* YSc4GaN6 (space group P4mm): GGA-PBEsol mass density 5.043 g/cm3, average nearest-neighbor distance ⟨d<sub>NN</sub>⟩ 2.156 Å, unit-cell parameter a 3.189 Å, lattice parameter c 13.68 Å, average distance from the Ga site to its 5 nearest neighbors 2.212 Å
* orthorhombic Pt3 S4 Sn1 (space group Pmmm, #47): GGA-PBE near-Fermi-level density of states (DOS, window half-width ≈ 0.2 eV) 0.173 states/eV per atom
* orthorhombic B2 In1 P3 (space group Fmm2, #42): MACE-MPA-0 (machine-learned potential) (remark: doubtful: it includes the strain energy of another functional's geometry) formation energy from the elements 0.29 eV/atom
* tetragonal Ni2 Pt1 (space group I4/mmm, #139): r²SCAN near-Fermi-level density of states (DOS, window half-width ≈ 0.2 eV) 1.196 states/eV per atom, average electron speed at the Fermi level 3.381 10⁵ m/s, electron spin polarization in an energy window around E<sub>F</sub> -70.39 %, largest atomic spin magnetic moment 0.900 μB
* PbFe2TiO6 (space group R3): CHGNet 0.3.0 (machine-learned potential) V/N 12.0 Å³/atom
* tetragonal Br6 Cs2 Mg1 Pb1 (space group P4/mmm, #123): GGA-PBE (remark: doubtful) average electron effective mass 0.41 mₑ
* SiO2 (space group P6322), +1.5% biaxial strain in the (11-20) plane: PBE+D3 (remark: doubtful) harmonic mean of the directional hole effective masses 1.721 mₑ
* monoclinic O4 Sn3 Zn1 (space group Cm, #8): HSE06@PBE theoretical electronic band gap 2.07 eV